Task: estimate the HSE06 result for rhombohedral Au2 C1 Ti2 [#166] (remark: doubtful: it includes the strain energy of another functional's geometry).
Answer: formation energy -0.62 eV/atom

Task: estimate the r2SCAN result for monoclinic ordered Cd$_{0.5}$Hg$_{0.5}$PbS$_{1.5}$Se$_{0.5}$ [#6].
Answer: formation energy -0.52 eV/atom